First-principles data

Calculations on PdAu2Sn4 (R-3m) with DFT-PBEsol yield an average DOS within approximately ±0.2 eV of the Fermi level of 0.421 states/eV per atom, a Hill-averaged shear modulus GH of 19.73 GPa, an isotropic Young's modulus in the Voigt–Reuss–Hill (VRH) scheme of 55.12 GPa, an elastic stiffness coefficient c11 of 114.4 GPa, an elastic stiffness coefficient c12 of 79.21 GPa and an elastic stiffness coefficient c13 of 71.38 GPa.

With DFT-HSE06, we obtain for ScIrGa₂ (Cmcm) (-3% [010] uniaxial strain) an average DOS within approximately ±0.2 eV of the Fermi level of 0.425 states/eV per atom, a total energy per atom referenced to zero strain of 7.059 meV per atom and a uniaxial stress (tension positive) of -4.434 GPa.

With DFT-PBEsol, we obtain for Na₂PbSb₂ (Ibam) an average DOS within approximately ±0.2 eV of the Fermi level of 0.345 states/eV per atom.

With HISS, we obtain for AgLa₂Y (I-4m2) (at the lattice parameters of MgLa₂Y) (remark: doubtful: the average over energy may be far from the value at the Fermi level itself, and can even change the other way) an average DOS within approximately ±0.2 eV of the Fermi level of 1.428 states/eV per atom.

Calculations on La2Ru2GeSi (P4mm) with r2SCAN+SOC yield an average DOS within approximately ±0.2 eV of the Fermi level of 0.723 states/eV per atom.

Calculations on Mo₃Rh₂Pt (P3m1) with LDA+SOC yield an average DOS within approximately ±0.2 eV of the Fermi level of 1.061 states/eV per atom.

With r2SCAN+SOC, we obtain for Ir₃In (Pm-3m) an average DOS within approximately ±0.2 eV of the Fermi level of 0.920 states/eV per atom.

Calculations on BaYAu₂ (P4/mmm) with DFT-HSE06 (remark: doubtful) yield an average DOS within approximately ±0.2 eV of the Fermi level of 0.643 states/eV per atom.

Calculations on CoIn₂Cu (P4/mmm) with PBEsol+SOC (remark: not the ground state) yield an average DOS within approximately ±0.2 eV of the Fermi level of 0.442 states/eV per atom, a maximum atom-resolved spin moment of 0.755 μB and a magnitude of the largest atomic orbital magnetic moment of 0.065 μB.

With r2SCAN+rVV10, we obtain for NbNi₂Ag (P4/mmm) an average DOS within approximately ±0.2 eV of the Fermi level of 0.732 states/eV per atom and an average vF of 3.909 10⁵ m/s.

With revTPSS, we obtain for GaAl₂N₂As (I-4m2) an average DOS within approximately ±0.2 eV of the Fermi level of 0.122 states/eV per atom.

With DFT (LDA), we obtain for TiWGe₂Si₂ (C2) an average DOS within approximately ±0.2 eV of the Fermi level of 0.357 states/eV per atom.

Calculations on NiAu2In4 (R-3m) (on the lattice of PdAu2In4) with DFT-PBEsol yield an average DOS within approximately ±0.2 eV of the Fermi level of 0.426 states/eV per atom.

Calculations on CaYPtGa (Amm2) with DFT-r2SCAN yield an average DOS within approximately ±0.2 eV of the Fermi level of 0.684 states/eV per atom, an average vF of 3.525 10⁵ m/s, a directionally averaged bare plasma frequency of 3.329 eV and a ⟨ρλ⟩ (orientational average) of 19.52 10⁻¹⁶ Ω m².

Calculations on Pt₃Ni₂Au (P4/mmm) (under an applied pressure of 2.5 GPa) with DFT-PBEsol yield an average DOS within approximately ±0.2 eV of the Fermi level of 1.263 states/eV per atom, a spin polarization ratio near the Fermi energy of -38.15 % and a maximum atom-resolved spin moment of 0.699 μB.

With r2SCAN-L, we obtain for ScAg₂Al₃ (P6/mmm) (at the lattice parameters of ScCu₂Al₃) an average DOS within approximately ±0.2 eV of the Fermi level of 0.266 states/eV per atom.

With SCAN+rVV10, we obtain for MnGa (Cmcm) an average DOS within approximately ±0.2 eV of the Fermi level of 0.542 states/eV per atom, an average vF of 4.920 10⁵ m/s, a spin polarization ratio near the Fermi energy of -46.85 % and a maximum atom-resolved spin moment of 3.434 μB.

With DFT (LDA), we obtain for CdBiP (I2₁2₁2₁) an average DOS within approximately ±0.2 eV of the Fermi level of 0.033 states/eV per atom.

Calculations on Ru₂RhAl₃ (Cmmm) with mBEEF yield an average DOS within approximately ±0.2 eV of the Fermi level of 0.583 states/eV per atom.

With DFT-PBEsol, we obtain for TaW₃N₄ (Cmm2) an average DOS within approximately ±0.2 eV of the Fermi level of 0.444 states/eV per atom, a Hill-averaged shear modulus GH of 193.9 GPa, an isotropic Young's modulus in the Voigt–Reuss–Hill (VRH) scheme of 499.8 GPa, a Poisson's ratio from the Hill-averaged bulk and shear moduli of 0.289, a polycrystalline longitudinal sound velocity of 6.376 km s⁻¹ and a transverse sound velocity vt of the polycrystalline aggregate of 3.475 km s⁻¹.

Calculations on BaSrGa₂Sn₂ (P4mm) with DFT-r2SCAN yield an average DOS within approximately ±0.2 eV of the Fermi level of 0.550 states/eV per atom, a directionally averaged bare plasma frequency of 4.348 eV, a basal-plane Drude plasma energy ħω_p of 5.192 eV, an unscreened plasma frequency along c of 1.677 eV, a ⟨ρλ⟩ (orientational average) of 20.76 10⁻¹⁶ Ω m² and a basal-plane resistivity scaling figure of merit (ρ0λ) of 15.47 10⁻¹⁶ Ω m².

Calculations on Co2InGe2 (P-3m1) with HSE12s+SOC yield an average DOS within approximately ±0.2 eV of the Fermi level of 0.245 states/eV per atom.

With DFT-HSE06, we obtain for LuIr₄Au (F-43m) (at the lattice parameters of LuNi₄Au) an average DOS within approximately ±0.2 eV of the Fermi level of 0.623 states/eV per atom.

With DFT-r2SCAN, we obtain for LaAgPb (P6₃mc) an average DOS within approximately ±0.2 eV of the Fermi level of 0.170 states/eV per atom.

Calculations on Ti₂SSeTe₂ (Pm) with LDA+SOC yield an average DOS within approximately ±0.2 eV of the Fermi level of 0.445 states/eV per atom.

Calculations on FeNi2Te4 (C2/m) (at 10 GPa) with rev-vdW-DF2 yield an average DOS within approximately ±0.2 eV of the Fermi level of 0.770 states/eV per atom.

With DFT-r2SCAN, we obtain for Fe₂Ga₂S₅ (P-3m1) (remark: not the ground state; doubtful: the run may have ended in a false, metastable or unconverged electronic or spin state) an average DOS within approximately ±0.2 eV of the Fermi level of 0.572 states/eV per atom and a spin polarization ratio near the Fermi energy of -100 %.

With DFT-HSE06, we obtain for A15 niobium-tin (+1.6% [001] uniaxial strain) an average DOS within approximately ±0.2 eV of the Fermi level of 0.935 states/eV per atom.

Calculations on Pd₈Te (I4/mmm) (-1% [001] uniaxial strain) with DFT-HSE06 yield an average DOS within approximately ±0.2 eV of the Fermi level of 0.617 states/eV per atom, a total energy per atom referenced to zero strain of 0.390 meV per atom and a uniaxial stress (tension positive) of -0.690 GPa.

Calculations on ZrV4Mo3 (P4/mmm) with DFT-r2SCAN yield an average DOS within approximately ±0.2 eV of the Fermi level of 1.200 states/eV per atom.

Calculations on Ta₂Co₃Cu (R-3m) with optB86b-vdW yield an average DOS within approximately ±0.2 eV of the Fermi level of 1.079 states/eV per atom.

With DFT-r2SCAN, we obtain for NbRu₂CN₂ (Amm2) an average DOS within approximately ±0.2 eV of the Fermi level of 0.534 states/eV per atom, a directionally averaged bare plasma frequency of 3.036 eV and a ⟨ρλ⟩ (orientational average) of 15.72 10⁻¹⁶ Ω m².